Simulation summary

Calculations on BiGaHf2Ti4O16 (space group P2) with G0W0 with spin-orbit coupling yield a calculated band gap of 3.3 eV.

With r²SCAN+rVV10, we obtain for Sc4RuBr6 (space group Pbam) a calculated band gap of 0.4 eV.